DFT results

H-decorated V_As near the interface between Al2O3 and cation-terminated In0.5Ga0.5As(001), depth 4.9 Å in In0.5Ga0.5As from interface 1, upper cation-terminated In0.5Ga0.5As(001)/Al2O3 interface; r2SCAN (remark: one site in one model; one charge is only metastable; the same calculation in HSE06 missed its lab check); (+2/+1) charge transition level above the VBM of In0.5Ga0.5As: 0.24 eV; (+1/0) charge transition level above the VBM of In0.5Ga0.5As: -0.21 eV